First-principles data

rev-vdW-DF2 gives CH3C(CH2)OH adsorbed on Ir(111) a shortest interfacial C–Ir bond, adsorbate C to surface Ir of 2.12 Å, a shortest interfacial O–Ir bond, adsorbate O to surface Ir of 2.23 Å, a maximum C-C bond length within the adsorbate of 1.51 Å and a C–O bond length in the adsorbate of 1.49 Å.